Computed values

1. amorphous SiOCN network in which 11% of the atoms are hydrogen (simulation cell Si40O40N18C10H14), one HF molecule, at one cell's bottleneck, in a ring of 7 Si, 2 N and 5 O atoms, centred 1.57 Å from the nearest atom of the undisturbed glass, closest contact H to O 1.43 Å, at the transition state: r2SCAN+rVV10 (remark: the glass is a bond-switching model; for the intact gas, which may also react with the glass) highest harmonic frequency from the guest-only partial Hessian 3190 cm⁻¹, 2nd largest harmonic wavenumber of the guest species with the host immobilized 990 cm⁻¹, 3rd highest guest harmonic frequency in the frozen-host approximation 690 cm⁻¹, 4th highest harmonic frequency of the guest (host atoms fixed) 410 cm⁻¹, 5th highest harmonic frequency of the guest (host atoms fixed) 230 cm⁻¹
2. gaseous SnMeF2, name: difluoro(methyl)tin: ωB97M-V//ωB97X-D3(BJ) energy change of the cation on relaxation from the neutral geometry -1.03 eV, energy of the relaxed anion relative to the anion at the neutral geometry -0.50 eV
3. a-In-Zn-O (cation ratio In:Zn = 1:2), O atom (bonded to 1 In and 3 Zn; 3.25 Å from the defect) at an O vacancy holding two H (charge +2; as one H on metal and a hydroxyl; the missing O was bonded to 2 In and 2 Zn; nearest metals Zn at 2.0 Å, In at 2.1 Å, In at 2.6 Å, Zn at 3.0 Å and Zn at 3.0 Å): r²SCAN (remark: not checked against measurements; a learned potential made the glass; without the cell's charged background, about 0.2 eV higher per unit of positive charge; with the core hole its sign may differ) initial-state O 1s core-level binding energy shift relative to the O average in the defect-free film 0.42 eV, ΔE_B(O 1s, initial state) with respect to the same site in the defect-free cell 0.27 eV
4. non-crystalline TiO2 with 4.1 surface OH groups per square nanometer, reaction O-H* + HfCl4 → O-HfCl3* + HCl at a full inhibitor layer of pyridine (bound by pyridine + H* → C5H6N*; 1.4 per nm²), less one molecule per cell,, 1.46 nm² cell: ωB97M-V//r2SCAN+rVV10 (remark: not checked against measurements; one patch of a glass that a learned potential made) transition-state energy referenced to the reactants at infinite separation -1.06 eV, ΔE‡ (from the adsorbed state) 1.48 eV, change in transition-state energy on inhibition, inhibited minus uninhibited, most favourable site on each surface 0.38 eV, E(adsorbed products) − E(separated reactants) -1.28 eV, ΔE_r for non-interacting reactants going to non-interacting products -0.92 eV
5. ring opening of adsorbed cyclo[C(CHC)CHCHCHCH] to CHCHCHCHCCHC* on Ir(111): r2SCAN+rVV10//rev-vdW-DF2 (remark: the same calculation in rev-vdW-DF2 missed its lab check) reaction barrier measured from the adsorbed reactant 1.30 eV
6. Mo_6/ML-MoS2 (ML = monolayer), lowest form found, unreacted with the surface: HSE06+D3(BJ)//r2SCAN+rVV10 (remark: the same calculation in r2SCAN+rVV10 missed its lab check) E_b = [n E_adatom/slab − E_cluster/slab − (n − 1) E_slab]/n 1.90 eV, average binding energy per atom of the supported cluster, free-atom reference (positive = bound) 3.37 eV
7. splitting of surface-bound Mo(NH2)I3 into surface-bound Mo(NH2)I2 and one iodine adatom on the (001) face of beta-Mo2N terminated by molybdenum and nitrogen: harmonic transition-state theory on RPBE//rev-vdW-DF2 (remark: the program warned about an electronic state; further bonds break past the saddle) log10 of the reverse reaction rate per site in s⁻¹ at unit coverages and 300 °C 8.4
8. clean monoclinic HfO2(-111), ordered monolayer of the alcohol C8H18O (R-OH → RO* + H*, R = octyl, H* on a surface anion): optB88-vdW on rev-vdW-DF2 geometries (remark: not checked against measurements; a small difference, which magnifies errors; at one density or more, protons moved, so the layer isn't quite the equation's product) energy change per molecule added on taking the packing density from 2.29 to 4.58 per nm² (negative if energy is released) -2.1 eV